With r²SCAN, we obtain for LiCoSi$_{4}$ [I4/mcm] a net spin moment of 0.00 Bohr magnetons per atom.